Computed values

Q: What does DFT-HSE06 give for rhombohedral scandium carbodiimide (space group R-3c)?
A: The calculated band-gap energy is 4.7 eV.

Task: estimate the DFT-r2SCAN result for rhombohedral Rh<sub>3</sub>Gd (space group R-3m).
Answer: volume 17 Å³/atom

Task: estimate the DFT-r2SCAN result for the (001) surface of FeRh2Zn (space group P4/mmm).
Answer: electron work function 4.4 eV

Q: What does DFT-r2SCAN give for NiRhPt2 (space group P4/mmm)?
A: The maximum magnetic moment on an individual atom is 1.03 μ_B, the spontaneous magnetization is 0.58 T, the modulus of the electron spin polarization P(E<sub>F</sub>) is 51 % and the min(E<sub>non</sub>-FM) − E<sub>FM</sub> is 19 meV per magnetic atom.